potassium gold phosphide (K5AuP2) in #166 / DFT (PBEsol) / calculated smallest direct gap: 1.284 eV
Ag2ZnGeS3Te in Cm, on the lattice of Ag2ZnSnS3Te / MN15 / calculated smallest direct gap: 2.575 eV
stannite CZGeS, -1.5% biaxial strain in the (001) plane, other dimensions held / DFT-LDA / calculated smallest direct gap: 0.532 eV; vs experiment: unstrained Cu2ZnGeS4 (stannite, I-42m): band gap = 2.25 eV (300 K, direct)
Zn2Pb3S3Te2 in #160, on the lattice of Pb3Cd2S3Te2 / r2SCAN meta-GGA (remark: doubtful: the cells may differ in a second way, such as a distortion that only some of them made, so their differences needn't come from the stated change) / calculated smallest direct gap: 0.457 eV